We ran r2SCAN+rVV10 on Ag2HgSiTe2Se2 (C2) and found that its mean phonon frequency (Ag) is 75 cm-1, its mean phonon frequency (Hg) is 53 cm-1, its mean phonon frequency (Si) is 329 cm-1, its mean phonon frequency (Te) is 110 cm-1 and its mean phonon frequency (Se) is 145 cm-1.
We ran r2SCAN on Au2InGaO6 (C2/c) and found that its mean phonon frequency (Au) is 163 cm-1, its mean phonon frequency (In) is 145 cm-1, its mean phonon frequency (Ga) is 217 cm-1 and its mean phonon frequency (O) is 466 cm-1.
When K2GeAs2 (Ibam) is calculated with r2SCAN+rVV10, the mean phonon frequency (K) is 104 cm-1, the mean phonon frequency (Ge) is 186 cm-1 and the mean phonon frequency (As) is 135 cm-1.
When Ca2NbMoO6 (P21/c) is calculated with r2SCAN+U, the mean phonon frequency (Ca) is 205 cm-1, the mean phonon frequency (Nb) is 256 cm-1, the mean phonon frequency (Mo) is 235 cm-1 and the mean phonon frequency (O) is 415 cm-1.
When Na2Mg2P3O9N (P213) is calculated with r2SCAN, the mean phonon frequency (Na) is 162 cm-1, the mean phonon frequency (Mg) is 335 cm-1, the mean phonon frequency (P) is 635 cm-1, the mean phonon frequency (O) is 520 cm-1 and the mean phonon frequency (N) is 688 cm-1.
We ran r2SCAN on CaH2P4O12 (P21/c) and found that its mean phonon frequency (Ca) is 225 cm-1, its mean phonon frequency (H) is 1540 cm-1, its mean phonon frequency (P) is 636 cm-1 and its mean phonon frequency (O) is 524 cm-1.
We ran r2SCAN+rVV10 on Ba2Zn2As3 (C2/m) and found that its mean phonon frequency (Ba) is 91 cm-1, its mean phonon frequency (Zn) is 125 cm-1 and its mean phonon frequency (As) is 143 cm-1.
When orthorhombic In2W3O12 is calculated with r2SCAN, the mean phonon frequency (In) is 179 cm-1, the mean phonon frequency (W) is 206 cm-1 and the mean phonon frequency (O) is 450 cm-1.
We ran r2SCAN+U on Ba3Co3(TeO6)(PO4)2 (P321) and found that its mean phonon frequency (Ba) is 101 cm-1, its mean phonon frequency (Co) is 206 cm-1, its mean phonon frequency (P) is 635 cm-1, its mean phonon frequency (Te) is 251 cm-1 and its mean phonon frequency (O) is 463 cm-1.
We ran r2SCAN on Ca2Hf3O8 (C2/m) and found that its mean phonon frequency (Ca) is 216 cm-1, its mean phonon frequency (Hf) is 161 cm-1 and its mean phonon frequency (O) is 439 cm-1.
When tungstenite (WS2) (P63/mmc) is calculated with r2SCAN+rVV10, the mean phonon frequency (W) is 176 cm-1 and the mean phonon frequency (S) is 338 cm-1.
When Ba3Cu2O4F2 (I4/mmm) is calculated with r2SCAN, the mean phonon frequency is 223 cm-1, the Debye temperature of the mean phonon frequency is 427 K, the widest phonon gap is 0 cm-1, the zero point energy is 41.4 meV/atom and the isochoric specific heat at 298 K is 0.382 J/(g K).
When Ca2PtGaO6 (P21/c) is calculated with r2SCAN, the mean phonon frequency (Ca) is 216 cm-1, the mean phonon frequency (Pt) is 201 cm-1, the mean phonon frequency (Ga) is 213 cm-1 and the mean phonon frequency (O) is 422 cm-1.
We ran r2SCAN+U on Cu2NiO3 (Pmmn) and found that its mean phonon frequency (Cu) is 208 cm-1, its mean phonon frequency (Ni) is 220 cm-1 and its mean phonon frequency (O) is 413 cm-1.
When Cu2Ti3O8 (C2/m) is calculated with r2SCAN, the mean phonon frequency (Cu) is 186 cm-1, the mean phonon frequency (Ti) is 280 cm-1 and the mean phonon frequency (O) is 445 cm-1.
We ran r2SCAN on YCuIn (P-62m) and found that its mean phonon frequency (Y) is 131 cm-1, its mean phonon frequency (Cu) is 132 cm-1 and its mean phonon frequency (In) is 112 cm-1.
We ran r2SCAN on ferroelectric RbH2PO4 (Fdd2) and found that its mean phonon frequency (Rb) is 79 cm-1, its mean phonon frequency (H) is 1547 cm-1, its mean phonon frequency (P) is 623 cm-1 and its mean phonon frequency (O) is 493 cm-1.
We ran r2SCAN on ScAsO4 (Cmcm) and found that its mean phonon frequency (Sc) is 264 cm-1, its mean phonon frequency (As) is 332 cm-1 and its mean phonon frequency (O) is 468 cm-1.
We ran r2SCAN on Ga3AlN4 (P-43m) and found that its mean phonon frequency (Ga) is 243 cm-1, its mean phonon frequency (Al) is 435 cm-1 and its mean phonon frequency (N) is 607 cm-1.
We ran r2SCAN on pyrite-type SiN2 and found that its mean phonon frequency (Si) is 514 cm-1 and its mean phonon frequency (N) is 746 cm-1.
When YWN3 (R3c) is calculated with r2SCAN, the mean phonon frequency (Y) is 156 cm-1, the mean phonon frequency (W) is 178 cm-1 and the mean phonon frequency (N) is 514 cm-1.
When pyrochlore Tl2Mn2O7 is calculated with r2SCAN+U, the mean phonon frequency (Tl) is 100 cm-1, the mean phonon frequency (Mn) is 324 cm-1 and the mean phonon frequency (O) is 428 cm-1.
We ran r2SCAN on half-Heusler MgAuSn and found that its mean phonon frequency (Mg) is 205 cm-1, its mean phonon frequency (Au) is 86 cm-1 and its mean phonon frequency (Sn) is 118 cm-1.
We ran r2SCAN+U on NiPtO4 (Cmmm) and found that its mean phonon frequency is 395 cm-1, its Debye temperature of the mean phonon frequency is 758 K, its widest phonon gap is 23 cm-1, its zero point energy is 73.5 meV/atom and its isochoric specific heat at 298 K is 0.342 J/(g K).
We ran r2SCAN on TlH2PO3 (Pna21) and found that its mean phonon frequency (Tl) is 48 cm-1, its mean phonon frequency (H) is 1505 cm-1, its mean phonon frequency (P) is 558 cm-1 and its mean phonon frequency (O) is 449 cm-1.
We ran r2SCAN on RbGeIO6 (P312) and found that its mean phonon frequency (Rb) is 81 cm-1, its mean phonon frequency (Ge) is 276 cm-1, its mean phonon frequency (I) is 274 cm-1 and its mean phonon frequency (O) is 482 cm-1.
We ran r2SCAN+U on Ba2NiUO6 (Fm-3m) and found that its mean phonon frequency (Ba) is 98 cm-1, its mean phonon frequency (Ni) is 207 cm-1, its mean phonon frequency (U) is 173 cm-1 and its mean phonon frequency (O) is 351 cm-1.
We ran r2SCAN on LaHfSbO6 (P312) and found that its mean phonon frequency (La) is 117 cm-1, its mean phonon frequency (Hf) is 156 cm-1, its mean phonon frequency (Sb) is 240 cm-1 and its mean phonon frequency (O) is 435 cm-1.
We ran r2SCAN on KPrO2 (R-3m) and found that its mean phonon frequency (K) is 133 cm-1, its mean phonon frequency (Pr) is 139 cm-1 and its mean phonon frequency (O) is 327 cm-1.
We ran r2SCAN+rVV10 on AgAuCl4 (C2/c) and found that its mean phonon frequency (Ag) is 62 cm-1, its mean phonon frequency (Au) is 115 cm-1 and its mean phonon frequency (Cl) is 188 cm-1.
When KCr5S8 (C2/m) is calculated with r2SCAN, the mean phonon frequency (K) is 82 cm-1, the mean phonon frequency (Cr) is 227 cm-1 and the mean phonon frequency (S) is 267 cm-1.
We ran r2SCAN on epsilon-Cu3Sn (Pmmn) and found that its mean phonon frequency (Cu) is 134 cm-1 and its mean phonon frequency (Sn) is 128 cm-1.